compound & space group & system & functional & result \\
\hline
La$_2$GaSn intermetallic & #38 & - & SevenNet-l3i5 (machine-learned potential) & lowest optical phonon at the zone centre (negative if imaginary) 49.78 cm⁻¹ \\
Pb$_2$Sb$_2$O$_4$BrCl & #38 & ε_[001] = +1.6%, uniaxial & hybrid DFT (HSE06) & calculated band gap 2.90 eV \\